Task: estimate the RPBE ΔSCF on r2SCAN+rVV10 geometries result for an O atom (bonded to C and Si) of intact adsorbed Si(nPr)(OMe)3 on bare Ru(0001) (coverage 0.63 per nm²) (remark: its lab check passed, but had no case like this).
Answer: core-level O 1s binding energy (from the Fermi level, calibrated to one measured line) 533.04 eV

Q: What does HSE06 ΔSCF on r2SCAN+rVV10 geometries give for a surface O atom (bonded to Ga, and to Si of the adsorbate; 0.5 Å above the adsorbate-free surface's top heavy atom) beside reacted Si2Cl6 (split into Cl4Si2 (on O) and 2 × Cl (on Ga)) on β-Ga$_{2}$O$_{3}$ (010) surface without adsorbates (coverage = 0.73/nm2) (remark: its lab check passed, but had no case like this; the surface is metastable, as it has a lower form; other products may be lower)?
A: The core-level O 1s binding energy (from the vacuum level of the adsorbate-free surface, calibrated to one measured line) is 537.11 eV and the core-level O 1s binding-energy shift (relative to the substrate's own line) is 0.82 eV.

Task: estimate the r2SCAN ΔSCF on r2SCAN+rVV10 geometries result for a surface O atom (bonded to Zn, and to Si of the adsorbate; accepting an H bond from O; 0.6 Å above the adsorbate-free surface's top heavy atom) beside reacted trisilylamine (split into H8NSi3 (on O and Zn) and H (on Zn)) on hydroxylated wurtzite ZnO(0001), with 5.6 bridging OH per nm² (coverage 0.92 per nm²) (remark: its lab check passed, but had no case like this; the slab has an unscreened polarization field; the slab's own field lowers the top's lines by roughly 0.2 eV against the substrate's; other products may be lower).
Answer: core-level O 1s binding energy (from the vacuum level of the adsorbate-free surface, calibrated to one measured line) 533.84 eV, core-level O 1s binding-energy shift (relative to the substrate's own line) 0.56 eV and initial-state part of the O 1s shift (relative to the substrate's own line) -0.33 eV

Q: What does PBEsol ΔSCF on r2SCAN+rVV10 geometries give for a surface O atom (bonded to H and 3 La; donating an H bond to S; 0.7 Å below the adsorbate-free surface's top heavy atom) beside reacted H2S (split into SH (on La) and H (on O)) on hydroxylated (0001) surface of hexagonal La$_{2}$O$_{3}$ with 10.0 OH groups per nm² (coverage = 0.83/nm2) (remark: its lab check passed, but had no case like this; one of several forms of this termination; the surface is metastable, as it has a lower form; other products may be lower; a little less sure, as it converged slowly)?
A: The core-level O 1s binding energy (from the vacuum level of the adsorbate-free surface, calibrated to one measured line) is 534.18 eV.

Q: What does HSE06 ΔSCF on r2SCAN+rVV10 geometries give for a surface O atom (bonded to 2 Ti, and to Hf of the adsorbate; 0.1 Å above the adsorbate-free surface's top heavy atom; one of 2 alike) beside intact adsorbed HfI4 on pristine (101) facet of anatase TiO$_{2}$ (coverage = 0.86/nm2) (remark: its lab check passed, but had no case like this)?
A: The core-level O 1s binding energy (from the vacuum level of the adsorbate-free surface, calibrated to one measured line) is 535.76 eV and the core-level O 1s binding-energy shift (relative to the substrate's own line) is 0.11 eV.

Q: What does PBEsol ΔSCF on r2SCAN+rVV10 geometries give for a surface O atom (bonded to H and Zr, and to Zr of the adsorbate; 0.4 Å above the adsorbate-free surface's top heavy atom) beside the adsorbed product of the step O-H* + ZrBr4 → O-ZrBr3* + HBr on OH-terminated m-ZrO$_{2}$($\bar{1}$11) (4.5 bridging OH nm⁻²) (coverage = 0.75/nm2) (remark: its lab check passed, but had no case like this; the product may have lower forms)?
A: The core-level O 1s binding energy (from the vacuum level of the adsorbate-free surface, calibrated to one measured line) is 536.34 eV and the core-level O 1s binding-energy shift (relative to the substrate's own line) is 1.51 eV.

Task: estimate the HSE06 ΔSCF on r2SCAN+rVV10 geometries result for an O atom (bonded to 2 H, and to Ge of the surface) of intact adsorbed H2O on unpassivated germanium (100) in the p(2×2) tilted-dimer structure (coverage = 0.78/nm2).
Answer: core-level O 1s binding energy (from the vacuum level of the adsorbate-free surface, calibrated to one measured line) 539.06 eV

Q: What does PBEsol ΔSCF on r2SCAN+rVV10 geometries give for an O atom (in C3H9O4Si; bonded to C and Si; accepting an H bond from O) of the adsorbed product of the step O-SiHMe(OEt)* + O3 → O-SiH(OEt)(OOOMe)* (earlier: SiHMe(OEt)2 binds at O-H and loses OEt as EtOH) on α-cristobalite SiO$_{2}$(101) surface with 4.9 single silanol groups per nm² (coverage = 0.61/nm2) (remark: its lab check passed, but had no case like this; the product may have lower forms)?
A: The core-level O 1s binding energy (from the vacuum level of the adsorbate-free surface, calibrated to one measured line) is 538.22 eV and the core-level O 1s binding-energy shift (relative to the substrate's own line) is 0.28 eV.

Task: estimate the HSE06 ΔSCF on r2SCAN+rVV10 geometries result for a surface O atom (bonded to 2 Al, and to Zr of the adsorbate; 0.7 Å below the adsorbate-free surface's top heavy atom) beside reacted Zr(NMe2)4 (turned into C8H25N4Zr (with H from the slab, on O)) on amorphous Al2O3 with 7.2 OH per nm² (coverage 0.45 per nm²) (remark: its lab check passed, but had no case like this; one small patch, and a learned potential made the glass; the surface is metastable, as it has a lower form; other products may be lower).
Answer: core-level O 1s binding energy (from the vacuum level of the adsorbate-free surface, calibrated to one measured line) 535.38 eV and core-level O 1s binding-energy shift (relative to the substrate's own line) -0.61 eV

Q: What does HSE06 ΔSCF on r2SCAN+rVV10 geometries give for a surface O atom (bonded to H and Hf, and to Al of the adsorbate; donating an H bond to O; 0.2 Å below the adsorbate-free surface's top heavy atom) beside the adsorbed product of the step O-AlMe2* + H2O → O-AlMe(OH)* + CH4 (earlier: AlMe3 monomer binds at O-H and loses Me as CH4) on amorphous HfO2 with 6.7 OH per nm² (coverage 0.84 per nm²) (remark: its lab check passed, but had no case like this; one small patch, and a learned potential made the glass; the product may have lower forms)?
A: The core-level O 1s binding energy (from the vacuum level of the adsorbate-free surface, calibrated to one measured line) is 536.28 eV and the core-level O 1s binding-energy shift (relative to the substrate's own line) is 1.93 eV.

Task: estimate the HSE06 ΔSCF on r2SCAN+rVV10 geometries result for an O atom (bonded to Ru; one of 2 alike) of intact adsorbed RuO4 on Si(110) with a full monolayer of H, one bound to each top Si atom (coverage = 0.80/nm2) (remark: its lab check passed, but had no case like this; at best metastable, as a reacted form is lower; a bond of the surface opens; less sure, as electrons probably drifted into a level that the hole pulls down).
Answer: core-level O 1s binding energy (from the vacuum level of the adsorbate-free surface, calibrated to one measured line) 535.32 eV

Task: estimate the r2SCAN ΔSCF on r2SCAN+rVV10 geometries result for a surface O atom (bonded to H and Al; accepting an H bond from O; level with the adsorbate-free surface's top heavy atom; one of 2 alike) beside reacted Hf(NMe2)4 (turned into C8H26HfN4 (with H2 from the slab, on O)) on (0001) face of AlN with three quarters of its outermost aluminum atoms bound to OH and the remainder to H$_{2}$O (coverage = 1.00/nm2) (remark: its lab check passed, but had no case like this; the slab has an unscreened polarization field; the surface is metastable, as it has a lower form; the slab's own field lowers the top's lines by roughly 0.55 eV against the substrate's; other products may be lower).
Answer: core-level O 1s binding energy (from the vacuum level of the adsorbate-free surface, calibrated to one measured line) 535.98 eV

Q: What does r2SCAN ΔSCF on r2SCAN+rVV10 geometries give for an O atom (bonded to C, and to 3 Mo of the surface) of intact adsorbed Ru(acac)3 on clean Mo(110) (coverage = 0.65/nm2) (remark: its lab check passed, but had no case like this; partly dissociated, with a bond stretched by over 18%; at best metastable, as a reacted form is lower)?
A: The core-level O 1s binding energy (from the Fermi level, calibrated to one measured line) is 532.02 eV.

Q: What does PBEsol ΔSCF on r2SCAN geometries give for an O atom (bonded to 3 Hf at 2.04 to 2.28 Å; 3.4 Å from the defect's centre; 5.2 Å into the amorphous HfO2 from the electrode's outer plane) at N on O's site (2.4 Å into the amorphous HfO2 from the electrode's outer plane) in a stack of amorphous HfO$_{2}$ capacitor with TiN(001) electrodes (remark: atoms' shifts narrowly missed their lab check; one small model of the interface; the stack has a lower, rebuilt form; includes a wider rearrangement of the stack; the oxide's binding energies are probably too high)?
A: The core-level O 1s binding energy (from the Fermi level, calibrated to one measured line) is 531.20 eV.

Task: estimate the PBEsol ΔSCF on r2SCAN geometries result for an O atom (bonded to 1 Si at 1.71 Å and 2 Al at 2.00 Å; bonded to the added Si; 3.8 Å into the amorphous Al2O3 from the electrode's outer plane) at Si on Al's site (2.2 Å into the amorphous Al2O3 from the electrode's outer plane) in a stack of TiN(001)/a-Al$_{2}$O$_{3}$/TiN(001) MIM structure with 5.2 added oxygen atoms per nm² (remark: atoms' shifts narrowly missed their lab check; one small model of the interface; the stack has a lower, rebuilt form; the oxide's binding energies are probably too high).
Answer: core-level O 1s binding energy (from the Fermi level, calibrated to one measured line) 530.76 eV

Task: estimate the HSE06 ΔSCF on r2SCAN+rVV10 geometries result for an O atom (in C5H7O2; bonded to C, and to In of the surface; one of 2 alike) of reacted acetylacetone (enol) (split into C5H7O2 (on In) and H (on O)) on hydroxylated bixbyite In2O3(111), with 3.4 bridging OH per nm² (coverage 0.56 per nm²) (remark: other products may be lower).
Answer: core-level O 1s binding energy (from the vacuum level of the adsorbate-free surface, calibrated to one measured line) 535.81 eV and core-level O 1s binding-energy shift (relative to the substrate's own line) 1.99 eV